compound	symmetry	case	functional	computed E_gap [eV]
trigonal NbReTe₄	No. 156	at 6 gigapascals	DFT (LDA)	0.00